Simulation summary

monoclinic HfO₂ (space group P2₁/c, no. 14), P_O center, 3-fold Hf-coordinated O site, mean distance 2.08 Å, total magnetic moment 1 μB for q = 0 and 0 μB for q = -1 | r2SCAN + one-dimensional multiphonon theory with HSE06 coupling (remark: one charge is never the lowest (negative U); such values missed their lab check badly, and real capture can be far faster) | direct multiphonon electron capture cross-section at 300 K, charge state 0 1.1e-18 cm²
In-site-doped InP (F-43m) with 3.1×10²⁰ Si atoms per cm³ (1.56% of that sublattice), neutral dopant repeated periodically, cell clamped at the dopant-free r2SCAN+rVV10 lattice, SO coupling ignored | TASK on r2SCAN geometries (remark: not checked against measurements; the band is ill-defined at some k-points; the Fermi level is uncertain; the sampled k-points may miss some valleys) | Fermi level position above the CBM 0.681 eV
MoP (space group P6̄m2, no. 187), Cu impurity, rich conditions defined by equilibrium with the elemental solids or by vacancy formation energies falling to zero, other intermetallic or compound phases disregarded | r2SCAN (remark: this method missed its lab check) | equilibrium activation energy Q for diffusion via P vacancies in the Mo-rich limit, measured from its lowest-energy site 3.73 eV | activation energy for P-vacancy-mediated diffusion at equilibrium under P-rich conditions, referenced to the most stable site 6.82 eV
CH₃C(O)NCH₂(a) → CH₃C(O)NCH(a) + H(a) on the Cu(111) facet | r2SCAN+rVV10//rev-vdW-DF2 (remark: the same calculation in rev-vdW-DF2 missed its lab check) | activation energy from the adsorbed reactant 1.27 eV | transition-state energy relative to the gas-phase reactant -0.53 eV
NiSi (space group Pnma), MnP-type structure, axes b < a < c, in tension along [010], other stresses relaxed | r2SCAN (remark: not well converged with the k-mesh, so an early peak may not be real) | Cauchy stress at 1% tensile strain 1.08 GPa | Cauchy stress at 2.5% tensile strain 2.85 GPa | Cauchy stress at 5% tensile strain 6.00 GPa | Cauchy stress at 7.5% tensile strain 9.87 GPa | Cauchy stress at 8.8% tensile strain 11.5 GPa | Cauchy stress at 10% tensile strain 12.1 GPa
SiO2 on Si(001) under 1.5% biaxial tension, O atom (bonded to 2 Si at 1.59 to 1.65 Å with an angle of 165°; 1.6 Å from the defect's centre; 0.3 Å into the amorphous SiO2 from the interface) at a Si dangling bond (backed by two Si and one O) (charge +1; 1.0 Å into the Si from the interface) in a stack | HSE06 (remark: one small model of the interface) | ground-state IAO charge of O -0.86 e
oxygen vacancy (V_O) close to the interface between amorphous La₂O₃ and amorphous SiO₂, 0.3 Å into the amorphous SiO2 from interface 1, total charge +1, reaction: H in the O vacancy → the vacancy + H on a nearby anion | HISS (remark: one path at one site in one model; not checked against measurements) | energy barrier from the initial state to the transition state 2.11 eV | reverse energy barrier 0.20 eV | energy difference between final and initial states, E_f − E_i 1.91 eV
wz-AlN:Mg,Hf with 8.33% Mg and 8.33% Hf as percentages of all cation sites, (0001) monodomain film, in-plane biaxial strain 0%, a single quasi-random Al₄₀Mg₄Hf₄N₄₈ configuration | r2SCAN (remark: not checked against measurements) | C11 356 GPa | C12 139 GPa | C13 114 GPa | C33 305 GPa | C44 110 GPa
InGaZnO₄ quenched into the amorphous state at 270 K ps⁻¹, O atom (bonded to 3 In; 3.82 Å from the defect) at an O vacancy holding two H (charge 0; as two H on metals; the missing O was bonded to 2 In, 1 Ga and 1 Zn; nearest metals Ga at 1.8 Å, In at 2.2 Å, In at 2.3 Å, Zn at 2.3 Å and In at 3.6 Å) | LAK on r2SCAN geometries (remark: such values missed their lab check; a learned potential made the glass; the sign means little, as η is near 1) | ¹⁷O NMR quadrupolar coupling parameter C_Q -3.71 MHz
hydroxylated (0001) surface of α-quartz SiO₂ with 9.7 geminal Si-OH groups per nm², etch step (*O)2SiF2 + NH3(g) → (*O)SiF2(NH2) + *OH (NH3 breaking the Si-O back bond), periodic slab with a lateral area of 1.44 nm² | rev-vdW-DF2//r2SCAN+rVV10 (remark: not checked against measurements) | initial-state adsorption energy E_ad (negative for binding) -0.79 eV | E(product) − E(separated reactants) 0.55 eV | E(product) − E(separated reactants) at the best site found 0.03 eV
BuOH adsorbed on bare Co(0001), non-dissociative adsorption, θ = 1.19 nm⁻² | rev-vdW-DF2 (remark: the same calculation in r2SCAN+rVV10 missed its lab check) | adsorbate binding energy E_b (more negative = stronger binding) -0.82 eV
InP, Pdᵢ center | DD-RSH-CAM | shortest Pd–P separation, defect charge 0 2.47 Å
W(110) (clean surface), Mo(CO)6 adsorbed on a full inhibitor layer of 1,3-dimethylimidazol-2-ylidene (bound by IMe → C5H7N2* + ½ H2; 3.4 per nm²), less one molecule per cell,, lateral cell area: 1.48 nm² | rev-vdW-DF2//r2SCAN+rVV10 (remark: not checked against measurements; the adsorbed molecule has taken so much charge that it has all but reacted) | ΔE_ads for the molecularly adsorbed state (negative = stable) -3.78 eV
adatom on Mo(110), reaction Mo(CO)2* + CO(g) → Mo(CO)3* at the added Mo atom (originally bonded to 4 Mo), lateral cell area of 1.75 nm² | r2SCAN+rVV10 (remark: not checked against measurements; a state may be metastable; a structure isn't fully relaxed) | reaction energy of the ligand's uptake -2.45 eV
AlSc (space group Pm3̄m, no. 221), V_Sc center | r2SCAN (remark: this method missed its lab check on diffusion in compounds) | effective defect formation energy in the stoichiometric compound at 300 °C 0.74 eV
HfF4(100) with one added HfF4 unit, ligand transfer F* + SiCl4 → Cl* + SiFCl3, which hands Cl to the added Hf atom (originally bonded to 6 F), 1.52 nm² cell | ωB97M-V//r2SCAN+rVV10 (remark: r2SCAN+rVV10 missed its lab check on barriers) | forward activation barrier starting from the adsorbed reactant 0.72 eV | apparent activation barrier relative to the separated reactants 0.08 eV | reverse activation barrier relative to the adsorbed products 0.83 eV | largest cumulative energy rise from any state to a later one on the reaction and desorption pathway 0.72 eV
amorphous Al₂O₃ film surface with an areal OH density of 7.2/nm², reaction O-H* + AlMe2(OiPr) → O-AlMe2* + iPrOH (AlMe2(OiPr) = isopropoxodimethylaluminium), 1.11 nm² supercell, gas pressure 10 Pa | transition-state theory on HSE06-D3(BJ)//r2SCAN+rVV10 (remark: r2SCAN+rVV10 missed its lab check on sticking probabilities; an unconfirmed saddle; one patch of a glass that a learned potential made; the slab has a lower form; with estimated vibrations) | log10 of the reactive sticking coefficient at 250 °C 0.0
thermal ALD of Rh on Rh(111) from [RhCl(CO)2]2, then AlH3(N(CH3)3), doses: 10 Pa for 2 s then 100 Pa for 10 s, with 5 s purges | a mean-field microkinetic model on optB88-vdW//rev-vdW-DF2 (worse than guessing on published processes) (remark: this model missed its lab check; the model has no sink for the precursor's carbon, so any that stays limits growth; some by-products' volatility is assumed; saturation is unsure, as dense layers rebuild the surface; unlimited, CVD-like growth from an endless supply of gas, off the film's composition, with solid C favoured; the co-reactant alone keeps depositing its own metal) | net number of Rh atoms deposited per unit area per cycle at 300 °C 89 atoms/nm² | net number of Rh atoms deposited per unit area per cycle at 400 °C 150 atoms/nm²
the reaction Ir(CH3C(O)CC(CH3)O)* → Ir* + CH3C(O)CC(CH3)O* on Ir(111) | harmonic transition-state theory on r2SCAN+rVV10//rev-vdW-DF2 (remark: the same calculation in rev-vdW-DF2 missed its lab check on barriers) | base-10 logarithm of the forward reaction rate constant in s⁻¹ at 200 °C 3.3 | base-10 logarithm of the forward reaction rate constant in s⁻¹ at 300 °C 5.1 | base-10 logarithm of the forward reaction rate constant in s⁻¹ at 400 °C 6.4 | 300 °C reverse rate constant per site at unit coverages, log10(k/s⁻¹) 7.5
the gas-phase reaction Fe(acac)3 + HF → FeF(acac)2 + Hacac, acac: acetylacetonato | ωB97M-V (remark: a ground state's spin is unsure) | transition-state imaginary wavenumber (magnitude) 358 cm^-1 | d(F-H) of the breaking bond in the transition state 1.181 Å | d(Fe-O) of the breaking bond in the transition state 2.505 Å | internuclear distance of the partially formed O-H bond in the activated complex 1.145 Å | internuclear distance of the partially formed Fe-F bond in the activated complex 2.092 Å
(0001) surface of GaN, hydrogen-terminated away from the reaction site, reaction CH3* + H* → CH4(g) (recombinative desorption) at two neighbouring top atoms (B-CH3 and Ga-H), H on 3 of every 4 surface atoms, 1.05 nm² slab cell | HSE06-D3(BJ)//r2SCAN+rVV10 (remark: r2SCAN+rVV10 missed its lab check on barriers) | activation energy from an intermediate 2.47 eV | E_b,rev from an intermediate state 2.62 eV
(2×2)-O_hcp/Ru(0001) at θ_O = 0.25, surface Ru atom (bonded to H and 9 Ru, and to Si of the adsorbate; 1.1 Å below the adsorbate-free surface's top heavy atom) beside reacted SiHCl3 (split into Cl2Si (on O and Ru), H (on Ru) and Cl (on Ru)), θ = 0.99 nm⁻² | r2SCAN+rVV10 (remark: other products may be lower) | internuclear distance of the ruthenium-hydrogen bond 1.81 Å | shortest Ru–Ru bond length 2.61 Å | largest bonded Ru–Ru distance 2.75 Å | ruthenium–silicon bond distance to the adsorbate 2.38 Å
SiO₂ on the (001) surface of relaxed Si₀.₇₅Ge₀.₂₅, Ge atom (bonded to 3 Si at 2.39 to 2.40 Å and 1 Ge at 2.45 Å; 7.9 Å into the Si0.75Ge0.25 from the interface) in a stack | PBEsol ΔSCF on HSE06 geometries (remark: atoms' shifts narrowly missed their lab check; one small model of the interface; the alloy is an ordered stand-in) | Ge 2p chemical shift from the average binding energy in the bulk-like region of the Si₀.₇₅Ge₀.₂₅ 0.00 eV | initial-state Ge 2p CLS (vs. Si₀.₇₅Ge₀.₂₅ interior average) 0.00 eV | core-hole screening contribution to the Ge 2p shift with respect to the average line in the interior of the Si₀.₇₅Ge₀.₂₅ 0.00 eV
N₂O adsorbed on H-terminated Si(100)-(2×1) with one H per dimer atom, coverage 0.85 per nm², reacted: split into N2 (unbound) and O (on Si), 1 N-O bond opened | HSE06-D3//r2SCAN+rVV10 (remark: not checked against measurements; other products may be lower) | energy change on reactive adsorption of the gas-phase molecule (negative if exothermic) -4.53 eV
amorphous Si₃N₄ slab terminated by NH₂ (4.3 nm⁻²) and NH (4.3 nm⁻²), surface Si atom (bonded to 3 N, and to F of the adsorbate; 1.8 Å below the adsorbate-free surface's top heavy atom; Si-N 1.68 to 1.72 Å, Si-adsorbate F 1.61 Å) beside reacted F2 (split into 2 × F (on Si)), θ = 0.86 nm⁻² | PBEsol ΔSCF on r2SCAN+rVV10 geometries (remark: its lab check passed, but had no case like this; one small patch, and a learned potential made the glass; the surface is metastable, as it has a lower form; other products may be lower) | Si 2p3/2 BE (vs. E_vac of the adsorbate-free surface, one-point calibration to experiment) 105.34 eV | ΔE_B(Si 2p3/2) relative to the substrate line 0.23 eV
In-site Al with added H close to the a-HfO₂/a-In₃GaZn₂O₈ interface, at a depth of 3.3 Å in amorphous In₃GaZn₂O₈ from interface 1 | HSE06 (remark: one site in one model) | total spin magnetisation in charge state +1 0.00 Bohr magnetons
TiN (space group Fm3̄m, no. 225), Bᵢ center, most stable site, B taken from α-rhombohedral B | PBEsol on rescaled r2SCAN geometries (remark: not checked against measurements) | solution energy without ZPE correction 4.71 eV
the gas-phase dissociative ionization e⁻ + TiHF3 → TiF3 + H⁺ + 2 e⁻ | ωB97M-V//ωB97X-D3(BJ) (remark: not checked against measurements) | 0 K thermochemical limit for the reaction 15.77 eV
reaction Ti(CH3)2(Cp)* → Ti(CH3)(Cp)* + CH3* on Al-terminated Al3Ti(110) | rev-vdW-DF2 (remark: this method puts whole depositions too far uphill) | reaction energy with each species adsorbed separately -0.08 eV
amorphous InGaZnO_x (In/Ga/Zn molar ratio 3/1/1), Ga atom (bonded to 4 O at 1.81 to 1.91 Å), no defects, quench #3 | r2SCAN (remark: such values missed their lab check; a learned potential made the glass) | nuclear quadrupole coupling constant C_Q of ⁷¹Ga 16.6 MHz | EFG tensor asymmetry 0.58
free pair of neutral neon and sodium atoms, most stable electronic state found, E = 0 for the dissociated atoms | scalar-relativistic Hartree-Fock (remark: not checked against measurements) | E_int at R = 0.1 Å 8372.2 eV | E_int at R = 0.125 Å 5878.8 eV | E_int at R = 0.15 Å 4347.1 eV | E_int at R = 0.2 Å 2633.2 eV | E_int at R = 0.25 Å 1714.2 eV | E_int at R = 0.3 Å 1150.5 eV
gaseous BMe2(NHtBu), name: (tert-butylamino)dimethylborane | ωB97M-V without VV10//ωB97X-D3(BJ) | μ_tot 1.38 D